Crystal, System, Functional, Remark, Result
unsupported 6-cation-layer (100) slab cleaved from ferroelectric o-Hf0.5Zr0.5O2 (Pca21), "polar axis along c, alternating Hf/Zr layers, 1 extra O per 26 Å² on each face, bound as peroxide", r2SCAN+rVV10, not checked against measurements, mean bond length of peroxide O bound to 2 cations (at the polarization's positive face) 2.20 Å; mean Bader charge of peroxide O bound to 2 cations (at the polarization's positive face) -0.68 e
"t-ZrO2 (110) slab in vacuum (P42/nmc, 6 cation layers)", "atomic oxygen chemisorbed as peroxide, 2 per side in each 26 Å² surface cell, axes of the 3.6 × 3.6 × 5.2 Å cell", r2SCAN+rVV10, not checked against measurements, mean bond length of peroxide O bound to 2 cations (at the surface) 2.32 Å; mean Bader charge of peroxide O bound to 2 cations (at the surface) -0.69 e
unsupported 6-cation-layer (100) slab cleaved from ferroelectric o-HfO2 (Pca21), "polar c axis, 1 O adsorbed as peroxide per 25 Å² cell on each surface", r2SCAN+rVV10, not checked against measurements, mean bond length of peroxide O bound to 2 cations (at the surface) 2.19 Å; mean Bader charge of peroxide O bound to 2 cations (at the surface) -0.69 e